At the DD-RSH-CAM level, Sb on Al's site in Ga7AlAs8 [F-43m] (an ordered alloy) shows a minimum Sb–As interatomic distance in charge state +2 of 2.59 Å, an off-center distance of the Sb dopant, charge state +2 of 0.03 Å, a minimum Sb–As interatomic distance in charge state 0 of 2.67 Å and an off-center distance of the Sb dopant, charge state 0 of 0.53 Å.